hybrid DFT (HSE06) gives AuLaPdRh (space group #47) a computed bandgap energy of 0.00 eV.
WC gives Al₆CoGa₂ (space group #189) a computed bandgap energy of 0.00 eV.